r2SCAN+rVV10//rev-vdW-DF2 gives NH₂ adsorbed on CH₂CHCH₂-precovered Ir(111) with 2.9 CH₂CHCH₂ per nm² (slab cell with a surface area of 1.03 nm²) (remark: the same calculation in rev-vdW-DF2 missed its lab check on clean surfaces) a formation energy (reference species: NH₃(g), H₂(g)) of -0.35 eV and a ΔE_ads relative to the clean surface (positive = weaker adsorption) of 0.26 eV.